Calculated properties

Crystal	Symmetry	Case	Functional	Ionization energy [eV]
bismuth aluminum oxide BiAlO$_3$	Pnma	(100) surface, film thickness 10.8 Å	DFT-HSE06	6.20